Computed values

nitrogen substituting for oxygen in amorphous InGaZnO₄ generated with a cooling rate of 270 K/ps, on a fourfold-coordinated O site with Ga (1.90, 2.04 Å) and In (2.12, 2.30 Å) neighbors in the defect-free host / HISS (remark: a learned potential made the glass; not checked against measurements, and a related check on crystals missed; one site in one model) / transition level ε(1+/1-) measured down from the CBM 0.89 eV / transition level ε(1+/1-) measured from the VBM 2.61 eV